crystal; symmetry; case; method; remark; substitutional energy [eV]
Ga6P5As; R3; Al substituting for Ga (site 3 of 4), 1 in 12; PW91; doubtful: it includes the strain energy of another functional's geometry; -0.5